First-principles data

r2SCAN run on InZnAc₂ [Fm3̄m] finished: K0 = 42 GPa
r2SCAN run on CaNi6Si4 [P-6m2] finished: K0 = 172 GPa
r2SCAN+rVV10 run on K₃SbSe₄ [R3c] finished: K0 = 17 GPa
r2SCAN+rVV10 run on Mg24Zn7MnTe32 [P-43m] finished: K0 = 41 GPa